DFT results

[DFT (PBEsol)] PbPTe₃, two-dimensional crystal: formation energy = 0.0 eV atom⁻¹